Simulation summary

formula & symmetry & functional & wavenumber ν̃ of the most intense IR line [cm^-1] & integrated molar absorption coefficient of the strongest IR band [km/mol] & summed IR intensity ΣI_IR [km/mol] & highest polar longitudinal optical phonon frequency [cm^-1] \\
\hline
sigma-nickel pyrophosphate & - & r2SCAN+U and HSE06 & 1067 & 2092 & 8665 & 1257 \\
O6Sr2TiZr & #87 & r2SCAN & 183 & 3985 & 16400 & 750 \\